Simulation summary

We ran PBEsol on rescaled r2SCAN geometries on an excess carbon atom in a-Ta4N5 (in one cell, at the highest saddle of the easiest endless path, with nearby atoms N 1.50, Ta 2.02, Ta 2.06, Ta 2.37 Å away, without zero-point energy) (remark: not checked against measurements; for H in metallic glasses such barriers are mostly above the measured ones; a learned potential made the glass) and found that its activation energy of permeation (per atom, from diamond) is 3.52 eV and its diffusion barrier is 3.26 eV.
When the band of the antisymmetric C-H stretch of CH3 bonded to Si (6 modes per cell) at the reacting site after the step N-H* + SiMe3(NMe2) → N-SiMe3* + HNMe2 on (10-10) surface of AlN with one NH2 group bonded to each outermost aluminum and one hydrogen atom to each outermost nitrogen (in-plane cell area of 0.9 nm²) is calculated with rev-vdW-DF2 (remark: the product may have lower forms), the ⟨d⟩ of the stretching bonds is 1.103 Å.
We ran transition-state theory on rev-vdW-DF2//r2SCAN+rVV10 on tris(dimethylamino)(methyl)silane adsorbed on amorphous Al2O3 with 7.2 OH/nm² (A = 1.11 nm² per cell) (remark: not checked against measurements; one patch of a glass that a learned potential made; the slab has a lower form) and found that its lg(k_des/s⁻¹), molecular desorption, T = 150 °C is 11.5.
When gaseous Hf(OtBu)3 (name: tris(tert-butoxo)hafnium) is calculated with ωB97M-V//ωB97X-D3(BJ) (remark: not checked against measurements), the vertical ionization potential is 5.91 eV, the adiabatic ionization energy is 5.59 eV, the electron affinity (vertical) is 0.30 eV, the EA_ad is 0.38 eV and the vertical detachment energy of the anion is 0.44 eV.
We ran transition-state theory on optB88-vdW//r2SCAN+rVV10 on the reaction RuO4 → RuO3* + O* at a full inhibitor layer of acetic acid (bound by AcOH → C2H3O2* + ½ H2; 6.7 per nm²), less one molecule per cell, on clean (111) facet of Cu (lateral cell area 1.48 nm², under 10 Pa of gas) (remark: not checked against measurements; the inhibitors move aside, over an unknown barrier; the product can fall back, so it assumes a further step that takes 1 s; with estimated vibrations) and found that its common logarithm of the net per-site reaction rate in s⁻¹ at 150 °C, competition from other reactions ignored is -13.8, its common logarithm of the net per-site reaction rate in s⁻¹ at 250 °C, competition from other reactions ignored is -11.0 and its common logarithm of the net per-site reaction rate in s⁻¹ at 350 °C, competition from other reactions ignored is -9.2.
When BH3/Ir(111), clean surface (molecularly adsorbed at 0.98 per nm²) is calculated with RPBE (remark: the same calculation in r2SCAN+rVV10 missed its lab check; at best metastable, as a reacted form is lower in r2SCAN+rVV10), the Ead referenced to 0.5 B2H6 is -1.13 eV.
When a Zn atom (bonded to 4 O; 2.68 Å from the defect) at interstitial H (charge +1; as a hydroxyl; nearest metals Zn at 2.3 Å, Zn at 2.4 Å, Zn at 2.5 Å, Zn at 2.7 Å and Zn at 2.7 Å) in amorphous oxide of Ga and Zn in the atomic ratio 1:5 is calculated with r²SCAN (remark: not checked against measurements; a learned potential made the glass; includes a lasting rearrangement of the glass; without the cell's charged background, about 0.2 eV higher per unit of positive charge; with the core hole its sign may differ), the Zn 1s binding energy shift in the initial-state approximation, relative to the Zn mean in the pristine film is 0.24 eV and the Zn 1s binding energy shift in the initial-state approximation, relative to the same atom without the defect is 0.07 eV.
When O vacancy in the vicinity of the a-InGa3Zn2O8/a-HfO2 interface (d_int = 5.8 Å (in a-HfO2, from interface #1)) is calculated with HSE06 (remark: one site in one model; shallow levels aren't counted; a lower structure may be missing), the stable charge q between the valence and conduction band edges of a-InGa3Zn2O8 is 2 e.
When SiH3Br/W(110) is calculated with detailed balance with unit sticking on r2SCAN+rVV10//rev-vdW-DF2 (remark: the same calculation in rev-vdW-DF2 missed its lab check on binding energies; some starts fell apart, so it may be short-lived), the log10 k_des(200 °C) in s⁻¹ is -17.9, the log10 k_des(300 °C) in s⁻¹ is -11.8 and the log10 k_des(400 °C) in s⁻¹ is -7.7.
We ran r2SCAN+rVV10 on yttrium-doped Hf0.5Zr0.5O2 in the polar Pca2_1 phase, Y on 6.25% of cation sites with compensating V_O on 1.56% of O sites ((111) layer, 0% biaxial strain, one quasi-random Hf15Zr15Y2O63 structure, lowest polarization-inversion path found with no constraint on the path, 32 formula units) and found that its transition-state cell volume normalized per cation site is 33.75 Å^3 and its calculated VBM–CBM gap (at the transition state) is 4.19 eV.
When Al(hfac)I2 adsorbed on Al-terminated θ-CuAl2(001) (hfac: hexafluoroacetylacetonate) is calculated with r2SCAN+rVV10//rev-vdW-DF2 (remark: the same calculation in rev-vdW-DF2 missed its lab check; an adsorbate has partly split; some starts fell apart, so it may be short-lived), the adsorbate binding energy (negative = attractive) is -3.09 eV and the formation energy (against Al(s), HI(g), H2O(g), CH4(g), HF(g) and H2(g)) is 3.59 eV.
When the dissociation step *Al(CH2CHCH2)I2 → *AlI2 + *CH2CHCH2 on the (110) facet of CoAl terminated by both Al and Co is calculated with r2SCAN+rVV10//rev-vdW-DF2 (remark: this method puts whole depositions too far uphill; an adsorbate has partly split; close to its periodic image, so may depend on the cell's size; a bond is so stretched that an adsorbate may be little more than its pieces; the slab's lower magnetic state isn't used), the surface reaction energy ΔE, each adsorbate in its own cell is -0.44 eV.
When the initial uptake of HfCl4 after the inhibitor 1,3-diisopropylimidazol-2-ylidene (100 Pa; a layer with a one-molecule gap in each cell wherever it stays) on adsorbate-free W(110) against non-crystalline Si3N4 with 4.3 NH2 and 4.3 NH per square nanometre (precursor pressure of 10 Pa) is calculated with transition-state theory on r2SCAN+rVV10 (no better than guessing on published processes) (remark: this method missed its lab check on sticking probabilities; first steps on ideal surfaces, not a film's selectivity; one patch of a glass that a learned potential made; the slab has a lower form; this approach missed its lab check on selectivity; uptake on Si3N4 may be too high; uptake on W(110) may be too high), the log10[uptake rate on W(110) / uptake rate on Si3N4] at 150 °C is 0.0, the log10[uptake rate on W(110) / uptake rate on Si3N4] at 250 °C is 0.0 and the log10[uptake rate on W(110) / uptake rate on Si3N4] at 350 °C is 0.0.
When interstitial Zr in diamond cubic Si [Fd-3m] (net spin 3 μB at charge +1 and 2 μB at charge 0) is calculated with HSE06 (remark: the spin is unsure; such values missed their lab check), the lattice relaxation energy in charge state +1, starting from the relaxed structure of charge state 0 is 0.06 eV, the dimensionless Huang–Rhys coupling constant S for the defect relaxing in charge state +1 from its charge 0 geometry is 2.2, the energy of the effective phonon mode at charge +1, 1D configuration coordinate for the +1/0 transition is 28 meV, the lattice relaxation energy in charge state 0, starting from the relaxed structure of charge state +1 is 0.06 eV, the dimensionless Huang–Rhys coupling constant S for the defect relaxing in charge state 0 from its charge +1 geometry is 2.0 and the energy of the effective phonon mode at charge 0, 1D configuration coordinate for the +1/0 transition is 28 meV.
When the gas-phase dissociation MeCp⁺ → C5H4⁺ (SMILES [C]1C=CC=C1) + CH3 (parent molecule: methylcyclopentadienyl radical) is calculated with ωB97M-V//ωB97X-D3(BJ) (remark: not checked against measurements; a ground state's spin is unsure), the E_diss at 0 K is 5.10 eV.
When an O atom (bonded to 2 In and 1 Zn at 2.05 to 2.12 Å) in amorphous In-Ga-Zn-O (In:Ga:Zn = 4:1:1) (no defects, quench #4) is calculated with r²SCAN (remark: such values missed their lab check; a learned potential made the glass), the ¹⁷O quadrupolar coupling constant C_Q is 4.52 MHz and the η (EFG) is 0.29.